{"formula": "LaAg4Zn", "sg": "Cmmm, No. 65", "xc": "PBEsol", "Debye temperature from elastic constants [K]": 232.3}